Simulation summary

crystal, space group, functional, result
Fm-3m ScAs(100) on P63mc InN(10-10), -, r²SCAN+rVV10, minimum interfacial distance 1.99 Å; interface dipole Δ -0.243 eV
hexagonal Ti (10-11) on top of tetragonal PbTiO3 (100), -, r²SCAN+rVV10, minimum interfacial distance 1.96 Å; interface dipole Δ 0.483 eV
AlGaCu2S4, #121, DFT-PBEsol, formation energy -0.71 eV per atom
monoclinic Ga2O3 (100)/chalcopyrite CuAlTe2 (001) stack, -, r²SCAN+rVV10 with HSE06 band edges, valence band offset of the film with respect to the substrate -1.90 eV; conduction band offset of the film with respect to the substrate 0.160 eV